| formula | space group | case | method | calculated VBM–CBM gap [eV] |
|---|---|---|---|---|
| InGa2Sb3 | Cm | (010) surface, 13.5 Å film | DFT (PBE) | 0.47 |